Compound  Symmetry  System  Method  Remark  Surface energy [J/m²]
Ni(BF4)F  No. 62  (101)-oriented surface  r²SCAN+U+rVV10  -  0.5
lithia (Li2O)  No. 62  (100)-oriented surface  DFT (r2SCAN)  -  0.8
BiHf4Zr3O16  No. 1  (01-2)-oriented surface  DFT (r2SCAN)  may be polar  1.2
yttrium oxyorthogermanate (Y2GeO5)  No. 15  (20-1)-oriented surface  DFT (r2SCAN)  -  1.0
BeZnPo2  No. 122  (001)-oriented surface  DFT (r2SCAN)  -  0.4
NaMg2Zr2TaN6  No. 70  (120)-oriented surface  DFT (r2SCAN)  -  1.3
Zn7Ge(SH)8Cl8  No. 1  (1-11)-oriented surface  DFT (r2SCAN)  -  0.2
Cs2InGaF6  No. 166  (0001)-oriented surface  r²SCAN+rVV10  -  0.1
Y6Pt7Zn  R-3  (10-10) surface  DFT (r2SCAN)  -  1.2
InGa3Se5  No. 5  (10-1)-oriented surface  r²SCAN+rVV10  -  0.5
Th2MoTc2CoSi4  Ibam  (001) surface  DFT (r2SCAN)  -  1.6
CaMgZnP2  No. 10  (201)-oriented surface  DFT (r2SCAN)  -  0.6